A Bi-for-Si substitution (Bi(Si)) in β-Si3N4 (charge 0, spin 1/2, about Cs symmetry, nucleus: Si with 4 N at 1.69 to 1.76 Å, 3.97 Å from the atom with the most spin) was studied in HSE06 (remark: this charge is never the stable one; the isotropic part lacks core polarization), where its isotropic hyperfine interaction with the ²⁹Si nucleus equals 5.18 MHz and its anisotropic ²⁹Si hyperfine constant b (A∥ = a + 2b) equals -0.88 MHz.